* α-quartz silicon dioxide in P3221, (0001) surface, thickness t = 7.4 Å: HSE06@PBE calculated VBM–CBM gap 5.32 eV [measured: bulk SiO2 (quartz, P3121): band gap 9.0 eV (approximate)]
* AsInMg10 in Amm2: PET-OMAD-S (machine-learned potential) ΔEf -0.06 eV/atom
* TaVNb2O10 in Pm: GGA-PBE mean atomic volume 16.9 A^3/atom
* HfN6Ti3Zr2 in P1, neutral N-site vacancy (V_N) (next to 1 Hf, 3 Ti and 2 Zr), supercell of 36 atoms: GGA-PBEsol DOS within ~0.4 eV of EF 0.389 states/eV per atom